Simulation summary

Mg₄PdZn₂, slab cut parallel to the (0001) plane, thickness t ≈ 7 Å (ordered-cell indices), In substitution at the outermost Mg sites by BEEF-vdW (remark: doubtful) -> DOS within ~0.2 eV of E_F 0.405 states/eV per atom
HfMnPd6 (P4/mmm), neutral Mn vacancy, 32-atom cell, from the pure elements by DFT (PBEsol) -> energy of formation 2.18 eV
Ti₂PtAl₃ (Cmmm), V_Pt× defect, 36-atom host supercell, chemical potentials taken from the elemental phases by hybrid DFT (HSE06) (remark: doubtful: it includes the strain energy of another functional's geometry) -> energy of formation 4.14 eV
LiLuS2 (I41/amd) by MACE-MPA-0 (machine-learned potential) -> cell volume per atom 19.4 Å³ per atom
Hf₂Au₃ (P4/nmm), (100) slab, 7.0 Å thick film by DFT (r2SCAN) -> surface formation energy 2.03 J/m^2
HfZr4C5 (I4/mmm), neutral Zr-on-Hf antisite, 50-atom cell, from the pure elements by hybrid DFT (HSE06) (remark: doubtful: it includes the strain energy of another functional's geometry) -> energy of formation 0.10 eV
UTi₂O₆ (C2/m) by hybrid DFT (HSE06) -> largest atomic spin magnetic moment 1.634 μ_B
AuAg₄ (I4/mmm), (110) slab, 8.1 Å thick film by PET-OMat-S (machine-learned potential) -> surface formation energy 0.79 J/m^2
TiW₃ (Immm), (010) slab, 6.6 Å thick film by EAM (force field) -> surface formation energy 2.18 J/m^2
Cu3Sn (P63/mmc), (11-20) surface, 13.7 Å film by DFT (r2SCAN) -> E_vac − E_F 4.50 eV
perovskite KNiF3 (Pm-3m), In substituting for Ni, 1 in 6 by DFT (r2SCAN) -> ΔE_sub 0.84 eV
Y₂Pt₃AlSi₄ (P4̄m2), V_Pt× defect (4-fold site), simulation box of 30 atoms by r2SCAN+SOC -> DOS within ~0.4 eV of E_F 0.285 states/eV per atom
Ca2Ir3ZnGa4 (P-4m2), Cd substituting for Ga (site 2 of 3), 1 in 16 by hybrid DFT (HSE06) -> ΔE_sub 1.45 eV
SrTa₄O₁₁ (P6₃22), Hf_Ta defect (site 2 of 2), 1/8 substitution by DFT (r2SCAN) -> calculated max. energy gap near E_F 3.264 eV, calculated energy of the lowest unoccupied state relative to the highest occupied state 0.547 eV
Cd3Zn2SSe4 (R3m), (11-20) surface, 8.3 Å film by DFT (PBEsol) -> E_vac − E_VBM 5.76 eV
Y₂Cu₄GaAl₃ (C222) by DFT (r2SCAN) -> DOS within ~0.4 eV of E_F 0.449 states/eV per atom
Sr₆Rh₂Ag (P3̄1m), (112̄0) slab, 11.0 Å thick film by DFT (r2SCAN) -> average nearest-neighbor distance 2.893 Å, film thickness measured between the outermost atomic centers 9.630 Å, minimum interatomic distance 2.734 Å
LaAuGa₂ (R3̄m), Ge_Ga defect, 1/16 substitution by r2SCAN+SOC (remark: doubtful: it includes the strain energy of another functional's geometry) -> ΔE_sub 0.03 eV
In₂Ga₂SSe₃ (P3m1), Cl_Se defect (site 4 of 6), x_Cl = 4.17% by rVV10 -> lattice parameter along the a axis 3.933 Å, cell length c 32.70 Å, doped-site bond distance d_avg, averaged over the 3 nearest neighbours 2.721 Å, volumetric strain based on volume per atom -0.078 %
NiAlP, slab cut parallel to the (110) plane, thickness t ≈ 12 Å (ordered-cell indices), Tl substitution at the outermost Al sites by DFT (PBEsol) -> average nearest-neighbor distance 2.336 Å, distance between the outermost atomic planes 11.54 Å, substituent–host NN distance in the slab 2.798 Å
YAlSi (P31m), Si_Al× defect, simulation box of 54 atoms by hybrid DFT (HSE06) -> DOS within ~0.4 eV of E_F 0.333 states/eV per atom
Ba2ScPd4Sb3 (C222), La substituting for Ba, 1 in 6 by PET-MAD-S 1.6 (machine-learned potential) -> ΔE_sub -0.50 eV
ZnCdS2 (Pm) by DFT (r2SCAN) -> direction-averaged hole mass m_h (harmonic mean) 0.444 m₀, mixing energy relative to CdS and ZnS in the R3m structure 14.44 meV atom⁻¹
Ga₂SiO₅ (Cmcm) by r2SCAN+D4 -> mean electronic dielectric constant ε_∞ 3.445, polarization-averaged long-wavelength refractive index 1.856